compound & system & theory & remark & intensity-weighted band center in the harmonic approximation [cm-1] \\
\hline
β-Si₃N₄(0001) functionalized with NH₂ at 6.0/nm² and NH at 6.0/nm² & band of the antisymmetric N-C stretch of CH3 bonded to N (2 modes per cell) at the reacting site after the step N-H* + SiMe2(NMe2)2 → N-SiMe(NMe2)2* + CH4, cell area 1.5 nm² & DFT-PBEsol & such values missed their lab check in r2SCAN+rVV10; the product may have lower forms & 1194 \\